InGaZnO4 (amorphous, quench rate = 270 K/ps), O atom (bonded to 1 In, 1 Ga and 1 Zn; to 1 In, 1 Ga and 2 Zn without the defect; 2.88 Å from the defect) at interstitial H (charge -1; as H on metal; nearest metals Zn at 1.7 Å, Zn at 1.7 Å, Zn at 2.4 Å, Zn at 2.5 Å and Zn at 3.0 Å) by LAK on r2SCAN geometries (remark: such values missed their lab check; a learned potential made the glass; usually not the lowest form at this charge) => ¹⁷O quadrupolar coupling constant C_Q -4.22 MHz